Simulation summary

Formula, Space group, Case, Theory, Remark, Largest on-site spin moment [Bohr magnetons]
Ba2NiF6, -, "film, in (0001) orientation,, ~9 Å thick, indexed on the ordered crystal's axes", HISS, -, 1.794
Ti2AgAl3, "R-3m, #166", -, MS-PBEl, doubtful, 0.641